{"compound": "Hg3Cd3Se2Te4", "space_group": "No. 8", "method": "GGA-PBEsol", "bulk modulus [GPa]": 44}
{"compound": "Cd2Si", "space_group": "No. 225", "method": "GGA-PBEsol", "bulk modulus [GPa]": 63}
{"compound": "NbTaV2C4", "space_group": "No. 47", "method": "GGA-PBEsol", "bulk modulus [GPa]": 320}
{"compound": "PdIr2Cr3Zr6", "space_group": "No. 65", "method": "GGA-PBEsol", "bulk modulus [GPa]": 167}
{"compound": "Mo2Ti2S5Te3", "space_group": "No. 156", "method": "HSE06+D3(BJ)", "bulk modulus [GPa]": 54}
{"compound": "GaAl5Ni2Ru4", "space_group": "No. 139", "method": "PET-OMat-S (machine-learned potential)", "bulk modulus [GPa]": 178}
{"compound": "Au2TiNb2", "space_group": "No. 139", "method": "MACE-MPA-0 (machine-learned potential)", "bulk modulus [GPa]": 185}
{"compound": "In2Ba", "space_group": "No. 227", "method": "SevenNet-0 (machine-learned potential)", "bulk modulus [GPa]": 29}
{"compound": "AlGa2PSb2", "space_group": "No. 119", "method": "PET-MAD-S 1.6 (machine-learned potential)", "bulk modulus [GPa]": 57}
{"compound": "Ag2SiS3", "space_group": "No. 15", "method": "PET-OMat-S (machine-learned potential)", "bulk modulus [GPa]": 50}
{"compound": "Pt3Ti3Ge2Si", "space_group": "No. 156", "method": "GGA-PBEsol", "bulk modulus [GPa]": 171}
{"compound": "Sr5Te4Se", "space_group": "No. 12", "method": "r²SCAN", "bulk modulus [GPa]": 36}
{"compound": "Ga3MgBa", "space_group": "No. 119", "method": "PET-OMAD-S (machine-learned potential)", "bulk modulus [GPa]": 42}
{"compound": "ZnMgSr2", "space_group": "No. 123", "method": "PBEsol+SOC", "bulk modulus [GPa]": 24}
{"compound": "Ag2ScSi2", "space_group": "No. 139", "method": "HSE06", "bulk modulus [GPa]": 107}
{"compound": "Hg4MgS4Se", "space_group": "R3m", "method": "MACE-MPA-0 (machine-learned potential)", "bulk modulus [GPa]": 48}
{"compound": "WAlScO6", "space_group": "No. 149", "method": "GGA-PBEsol", "bulk modulus [GPa]": 183}
{"compound": "TaBaP2", "space_group": "No. 166", "method": "PET-OMat-S (machine-learned potential)", "bulk modulus [GPa]": 84}
{"compound": "Pb2Ge2S3Se", "space_group": "No. 166", "method": "PET-OMAD-S (machine-learned potential)", "bulk modulus [GPa]": 59}
{"compound": "BiPt4Mn4Sb3", "space_group": "No. 215", "method": "GGA-PBEsol", "bulk modulus [GPa]": 121}
{"compound": "AlHg2CuS4", "space_group": "No. 121", "method": "MACE-MPA-0 (machine-learned potential)", "bulk modulus [GPa]": 59}
{"compound": "MoHfVC3", "space_group": "No. 164", "method": "GGA-PBEsol", "bulk modulus [GPa]": 307}
{"compound": "Pt2YMgSi2", "space_group": "No. 164", "method": "GGA-PBEsol", "bulk modulus [GPa]": 134}
{"compound": "GeSi7", "space_group": "No. 146", "method": "PET-OMAD-S (machine-learned potential)", "bulk modulus [GPa]": 81}
{"compound": "Sc4PdNi2Cu", "space_group": "R-3m", "method": "HSE06", "bulk modulus [GPa]": 108}
{"compound": "Zn2Hg2CdTe5", "space_group": "No. 160", "method": "GGA-PBEsol", "bulk modulus [GPa]": 44}
{"compound": "AlInSc2N4", "space_group": "No. 65", "method": "GGA-PBEsol", "bulk modulus [GPa]": 209}
{"compound": "CsScSe2", "space_group": "C2/c", "method": "PET-OMAD-S (machine-learned potential)", "bulk modulus [GPa]": 11}
{"compound": "SnGeSi4", "space_group": "No. 119", "method": "PET-OMat-S (machine-learned potential)", "bulk modulus [GPa]": 70}
{"compound": "ZrGeS3Se", "space_group": "Cmc21", "method": "rVV10", "bulk modulus [GPa]": 32}
{"compound": "LaRh2Si2N", "space_group": "I4/mmm", "method": "HSE06", "bulk modulus [GPa]": 183}
{"compound": "InPd3C", "space_group": "No. 221", "method": "GGA-PBEsol", "bulk modulus [GPa]": 192}